DFT results

Crystal	Symmetry	Theory	Remark	VMo–VMn mixing energy (Pm-3m endmembers as reference) [meV per atom]
cubic V4MnMo3	Im-3m, cubic	rMS-RPBEl	doubtful: it includes the strain energy of another functional's geometry	48.75
tetragonal V2MnMo	P4/mmm, tetragonal	RPA@r2SCAN	-	32.53